## (1,5-cyclooctadiene)(ethylcyclopentadienyl)iridium adsorbed on bare Ir(111), coverage 0.63 per nm², intact
r2SCAN+rVV10 results
d<sub>min</sub>(H_ads-Ir_surf): 2.08 Å
largest C-H bond length change upon adsorption: 0.044 Å
largest Ir-C bond length change upon adsorption: 0.023 Å